Formula & Symmetry & Theory & Result \\
\hline
Fr₃WF₈ & #121 & r2SCAN+U shifted to the HSE06 gap & refractive index at long wavelengths 1.64; electronic permittivity 2.68; refractive index at 589 nm 1.66; birefringence at long wavelengths 0.016; birefringence at 589 nm 0.017; Abbe number 56 \\
Co₂AsTe & #187 & r²SCAN & field gradient Vzz (Co) 1.49 ×10²¹ V/m²; field gradient's asymmetry (Co) 0.00; quadrupole coupling size (Co) 15.2 MHz; highest NQR line (Co) 3.25 MHz; field gradient Vzz (As) 9.34 ×10²¹ V/m²; field gradient's asymmetry (As) 0.00 \\
Th2AmAs3 & Immm & r2SCAN+rVV10 & electrons per atom (filled shells, Th 6d) 2.6; electrons per atom (filled shells, Th 5f) 0.5; band centre from the Fermi level (filled shells, Th 5f) -2.11 eV; electrons per atom (filled shells, Am 6d) 1.9; electrons per atom (filled shells, Am 5f) 6.7; band centre from the Fermi level (filled shells, Am 5f) -0.62 eV \\
SrLaAgTe₂S & #63 & r2SCAN+rVV10 shifted to the HSE06 gap & refractive index at long wavelengths 2.76; electronic permittivity 7.61; refractive index at 589 nm 3.18; birefringence at long wavelengths 0.122; birefringence at 589 nm 0.300; onset of direct absorption at 1 per μm 2.17 eV \\
Sr9Ni7O21 & P1 & r2SCAN+U & magnetisation 0.050 T \\
Mn4AsP3 & Pmm2 & r²SCAN & states at the Fermi level per eV per atom of its element (Mn 3d) 0.54; states at the Fermi level per eV per atom of its element (As 4s) 0.036; states at the Fermi level per eV per atom of its element (As 4p) 0.29; states at the Fermi level per eV per atom of its element (P 3p) 0.20 \\
Rb₃Na₂CeF₉ & #164 & r2SCAN + spin-orbit coupling & valence spin splitting 0.00 meV; valence spin splitting coefficient α 0.00 eV Å; conduction spin splitting 0.00 meV; conduction spin splitting coefficient α 0.00 eV Å \\
C12H18NiO4 & P-1 & r2SCAN+rVV10 & electron density of states mass 17 m_e; effective density of conduction states at 300 K 1.7e+21 per cm³; distance to the next conduction band 0.34 eV; hole mass 3.9 m_e; hole density of states mass 5.6 m_e; effective density of valence states at 300 K 3.3e+20 per cm³ \\
Ca₂Pt₄CuAs₃ & #115 & r²SCAN & mean interband ε2 from 800 to 2500 nm 20 \\
Rh₆PtGa & #12 & r²SCAN & reflectance (450 nm) 72 %; reflectance (550 nm) 76 %; reflectance (633 nm) 79 %; reflectance (650 nm) 79 % \\
Sc₆RuIn₃ & #11 & r²SCAN & mean Bader basin volume (Sc) 13.5 Å³; mean Bader basin volume (Ru) 33.6 Å³; mean Bader basin volume (In) 33.7 Å³ \\
orthorhombic SnWO₄ & - & r2SCAN + spin-orbit coupling & valence spin splitting 0.00 meV; valence spin splitting coefficient α 0.00 eV Å; conduction spin splitting 0.00 meV; conduction spin splitting coefficient α 0.00 eV Å \\
Ca8Zn2In & Imm2 & r²SCAN & states at the Fermi level 0.63 per eV per atom \\
V₃Fe₄ & #148 & r²SCAN & field gradient Vzz (V) -0.39 ×10²¹ V/m²; field gradient's asymmetry (V) 0.37; quadrupole coupling size (V) 0.491 MHz; highest NQR line (V) 0.104 MHz \\
Mg₂NbRh₃ & #164 & r²SCAN & formation energy -0.60 eV/atom \\
Sr₂Zn₅Al & #63 & r²SCAN & field gradient Vzz (Al) 1.75 ×10²¹ V/m²; field gradient's asymmetry (Al) 0.18; quadrupole coupling size (Al) 6.21 MHz; highest NQR line (Al) 1.85 MHz \\